{"compound": "quaternary Heusler MnCoNiSn", "system": "119Sn Mössbauer effect", "method": "DFT (r2SCAN)", "isomer shift at Sn nuclei (CaSnO3 or SnO2 standard) [mm/s]": 1.25, "QS(Sn) [mm/s]": 0.00}